{"formula": "Ta4NbVN6", "sg": "P3", "xc": "BLYP", "D(E) averaged from about 0.4 eV below to about 0.4 eV above E_F [states/eV per atom]": 0.215, "energy of mixing ΔE_mix (reference states: Ta5VN6 and Nb5VN6, both in space group P-6) [meV per atom]": -2.893}
{"formula": "ScGe2SbSe5", "sg": "P3m1", "case": "two-dimensional (2D) nanosheet, 1-layer-thick film", "xc": "HSE06 hybrid DFT", "remark": "doubtful", "ionization potential (IP) [eV]": 5.1}
{"formula": "Na3HF2", "sg": "C2/m", "xc": "DFT (PBEsol)", "remark": "doubtful: it includes the strain energy of another functional's geometry", "formation energy from the elements [eV/atom]": -1.9}
{"formula": "boron nitride", "sg": "P-6m2", "case": "two-dimensional (2D) nanosheet, layer count 4", "xc": "rev-vdW-DF2", "nearest-neighbor distance averaged over all atoms [Å]": 1.449, "out-of-plane distance between the outermost atoms [Å]": 9.794, "mean interlayer distance [Å]": 3.264}
{"formula": "Ga2AlAs3", "sg": "P3m1", "case": "point defect As_{i}^{0}, 24-site supercell, all Δμ = 0 relative to the elemental phases", "xc": "MACE-MPA-0 (machine-learned potential)", "defect formation energy [eV]": 2.8}
{"formula": "ordered PdSe1.5S0.5", "sg": "P21", "xc": "PBE+rVV10L", "D(E) averaged from about 0.4 eV below to about 0.4 eV above E_F [states/eV per atom]": 0.225}
{"formula": "TiMnIr2Br12", "sg": "C2", "xc": "DFT-LDA", "largest single-site spin moment (m_max) [μ_B]": 4.128}
{"formula": "aluminium", "sg": "Fm-3m", "case": "point defect In_{Al}, 6.25% In-doped", "xc": "rev-vdW-DF2", "D(E) averaged from about 0.4 eV below to about 0.4 eV above E_F [states/eV per atom]": 0.400}
{"formula": "Pb2SeS", "sg": "P4/mmm", "case": "(110) surface, 9.2 Å film", "xc": "DFT (PBE)", "surface energy γ [J m-2]": 0.2}
{"formula": "2H-carborundum", "sg": "P63mc", "case": "point defect Li_{i}^{0}, periodic cell with 36 atoms", "xc": "r2SCAN meta-GGA", "remark": "doubtful", "total spin moment m_s of the cell [μ_B]": 0.432, "largest single-site spin moment (m_max) [μ_B]": 0.005}
{"formula": "ZrTi2N3", "sg": "P-3m1", "case": "(10-10) face, 8.0 Å slab", "xc": "DFT (PBEsol)", "calculated energy gap [eV]": 0.0}
{"formula": "ordered TaW0.5Mo0.5N2", "sg": "P-6m2", "case": "point defect Ta_{W}^{0}, periodic cell with 32 atoms", "xc": "DFT-LDA", "D(E) averaged from about 0.4 eV below to about 0.4 eV above E_F [states/eV per atom]": 0.310}